Computed values

When the band of the N-H stretch of NH bonded to Hf and N (one mode per cell) at the reacting site after the step N-HfCl3* + N2H4 → N-HfCl2(NHNH2)* + HCl (earlier: HfCl4 binds at N-H and loses Cl as HCl) on β-Si3N4(0001) with 6.0 NH2 and 6.0 NH per nm² (1.5 nm² cell) is calculated with PBEsol (remark: such values missed their lab check in r2SCAN+rVV10; the product may have lower forms), the harmonic normal-mode frequency is 3388 1/cm.
When a shorted capacitor of polar (Pca21) HfO2 (001) between IrAl(110) electrodes (8 cation planes thick, CsCl-type IrAl strained to fit the film, abrupt single-domain model, polarization counted from cubic fluorite, polarized from bottom to top, with one O moved from the film's outermost layer into the electrode at the bottom interface, one per 79 Å², neutral cell, planes counted from the interface that the polarization points away from) is calculated with r2SCAN+rVV10 (remark: not checked against measurements), the DOS at the Fermi level in cation layer 1 is 0.069 per eV per cation, the DOS at the Fermi level in cation layer 2 is 0.0032 per eV per cation, the DOS at the Fermi level in cation layer 3 is 0.00029 per eV per cation, the DOS at the Fermi level in cation layer 4 is 1.8e-05 per eV per cation, the DOS at the Fermi level in cation layer 5 is 2.3e-05 per eV per cation and the DOS at the Fermi level in cation layer 6 is 0.00029 per eV per cation.
We ran r2SCAN on substitutional N on the O site next to H at an interstitial site in bixbyite In<sub>2</sub>O<sub>3</sub> in Ia-3 (total magnetic moment 1 μB for q = +1 and 0 μB for q = 0, metastable configuration at q = +1) (remark: one charge is never the lowest (negative U); such values missed their lab check) and found that its effective phonon energy ħΩ in charge state +1, along the +1/0 configuration coordinate is 27 meV, its reorganisation energy λ for q = 0, starting at the q = +1 equilibrium geometry is 0.71 eV, its Huang–Rhys factor on the q = 0 potential energy surface, starting from the q = +1 structure is 18, its effective phonon energy ħΩ in charge state 0, along the +1/0 configuration coordinate is 33 meV and its luminescence band width at 0 K for capture of an electron by the defect with charge +1 is 0.44 eV.
When a Si vacancy with added 4 H near the interface of Si3N4 on Si(001) (3.8 Å into the Si from interface 1) is calculated with TASK (remark: one site in one model; one charge is only metastable; the same calculation in HSE06 missed its lab check), the thermodynamic transition level ε(+2/+1) relative to the Si valence band maximum is -0.25 eV, the thermodynamic transition level ε(+2/0) relative to the Si valence band maximum is -0.63 eV and the thermodynamic transition level ε(+1/0) relative to the Si valence band maximum is -1.02 eV.
When the band of the antisymmetric deformation of CH3 bonded to Si (6 modes per cell) at the reacting site before the step O-SiMe3* + Al2Me6 → O-Al2Me5* + SiMe4 (earlier: SiMe3(NMe2) binds at O-H and loses NMe2 as HNMe2) on α-cristobalite SiO<sub>2</sub>(101) with a single-silanol density of 4.9 nm⁻² (in-plane cell area of 1.6 nm²) is calculated with PBEsol (remark: such values missed their lab check in r2SCAN+rVV10), the harmonic vibrational frequency (intensity-weighted average) is 1390 1/cm.
When an O vacancy with added 2 H near the interface of amorphous Al2O3 on ZnO(11-20) (at a depth of 0.5 Å in amorphous Al<sub>2</sub>O<sub>3</sub> from interface 1) is calculated with r2SCAN (remark: one site in one model; one charge is only metastable; the same calculation in HSE06 missed its lab check), the defect transition level (+2/0) above E<sub>V</sub> of ZnO is 2.36 eV.
When randomly distributed substitutional Ga on W sites in W in Im-3m (defect-to-lattice-site ratio 3.0:100) is calculated with PBEsol, the typical Ga–Ga nearest-neighbor distance is 5.33 Å, the typical shortest Ga–W distance for each Ga atom is 2.74 Å and the typical W–W nearest-neighbor distance is 2.71 Å.
We ran a mean-field microkinetic model on optB88-vdW//rev-vdW-DF2 (worse than guessing on published processes) on thermal ALD of TiSi2 on Si/Ti-terminated C54-TiSi2(131) (axes a < b < c) from Ti(CH3CH(CH3)O)4, then SiH4, then H2 (doses: 10 Pa for 2 s then 100 Pa for 10 s then 100 Pa for 10 s, with 5 s purges) (remark: this model missed its lab check; growth from the precursor alone may be false; the model has no sink for the precursor's carbon, so any that stays limits growth; saturation is unsure, as dense layers rebuild the surface; no growth of TiSi2, with solid SiC favoured; that may be false, as this functional puts deposition too far uphill) and found that its net Si loading per cycle at T = 100 °C is 0.00 atoms/nm², its net Ti loading per cycle at T = 100 °C is 0.00 atoms/nm², its net Si loading per cycle at T = 200 °C is 0.0061 atoms/nm² and its net Ti loading per cycle at T = 200 °C is 0.00 atoms/nm².
We ran r2SCAN+rVV10//rev-vdW-DF2 on the reaction Ir(MeCp)(cod)* → Ir(MeCp)* + cod* on Ir(111) precovered with 7.4 O per nm² (1.61 nm² cell, cod: 1,5-cyclooctadiene) (remark: the same calculation in rev-vdW-DF2 missed its lab check on clean surfaces' barriers; includes a transfer of charge that depends on the cell, and is probably overstated; DFT didn't follow the whole path) and found that its activation barrier relative to the adsorbed reactant is 1.89 eV.
We ran r2SCAN+rVV10 on layered hexagonal (held flat) GaN with Ca on 16.7% of the cation sites and Zr on 16.7% of the cation sites (clamped to the wurtzite phase's (0001) plane at 0% biaxial strain, one quasi-random Ga32Ca8Zr8N48 cell) (remark: not checked against measurements) and found that its total energy relative to the wurtzite-structure film is 323.0 meV per formula unit.
When the etch step *GeCl2 + HCl(g) → *GeCl2-Cl + H (on 1 O) (HCl splitting its H-Cl bond; once the site has reacted with 2 HCl) on bare (110)-oriented rutile GeO<sub>2</sub> surface (simulation cell of 1.07 nm²) is calculated with transition-state theory on RPBE//r2SCAN+rVV10 (remark: not checked against measurements; sensitive to the slab's thickness), the log10 of the forward rate per vacant site (s⁻¹) from the gas at a reactant partial pressure of 1 Torr and 25 °C is -15.2, the log10 of the forward rate per vacant site (s⁻¹) from the gas at a reactant partial pressure of 1 Torr and 250 °C is -7.7 and the log10 of the forward rate per vacant site (s⁻¹) from the gas at a reactant partial pressure of 1 Torr and 600 °C is -3.6.
We ran LDA on zinc blende AlN with Mg on 25% of the cation sites and Zr on 25% of the cation sites (stress-free, one quasi-random Al24Mg12Zr12N48 cell) (remark: not checked against measurements) and found that its energy relative to the wurtzite-type (B4) structure is 173.1 meV per formula unit.
When B substituting for Si at the coincidence interface of B20 CoSi(001) with N-terminated TiN(111) (most stable site, one solute atom per 1.15 nm², matched at 6:15 surface cells, rotated by 0°, TiN strained by 1.5% and -2.4%) is calculated with r2SCAN (remark: an idealized interface, with no sites tried inside the TiN; r2SCAN probably overstates its magnetism; may not be fully relaxed; the host has moments that may be an artifact; the interface was relaxed in a higher electronic state), the smallest B-N spacing around the B solute is 1.38 Å, the Bader charge on the B solute atom is 0.58 e and the Voronoi volume V<sub>V</sub> of solute B is 10.5 Å³.
When substitutional Cu on the Zr site in baddeleyite (ZrO<sub>2</sub>) is calculated with r2SCAN (remark: this charge state isn't settled), the nearest-neighbor Cu-O distance (charge state +3) is 1.79 Å and the copper displacement from the lattice site in the +3 charge state is 0.89 Å.
We ran r2SCAN+rVV10//rev-vdW-DF2 on the step ZrI<sub>4</sub>* + SiCl<sub>3</sub>* → ZrI<sub>3</sub>* + SiCl<sub>3</sub>I* on the Si-terminated (021) facet of ZrSi<sub>2</sub> (axes c < a < b) (remark: the same calculation in rev-vdW-DF2 missed its lab check; only an estimate, as no saddle converged; the top lies below the separated reactants or products) and found that its E<sub>act</sub> vs. separately adsorbed reactants is 0.92 eV.
We ran LAK with a full core hole on r2SCAN geometries on an O atom (neighbours Ga at 1.87 Å (which has 4 O), Ga at 1.94 Å (3 O), In at 2.21 Å (6 O); 3.27 Å from the defect) at an O vacancy (charge 0; the missing O was bonded to 2 In and 2 Ga; nearest metals Ga at 1.5 Å, Ga at 1.7 Å, In at 2.5 Å, In at 2.7 Å and In at 3.6 Å) in amorphous InGaO_x (In/Ga = 3/1) (remark: such values missed their lab check; a learned potential made the glass) and found that its E<sub>onset</sub>(with defect) − E<sub>onset</sub>(without defect) for the same atom's O K-edge absorption is -0.27 eV and its change in oxygen K-edge X-ray absorption centroid energy from that of the same atom without the defect is 0.06 eV.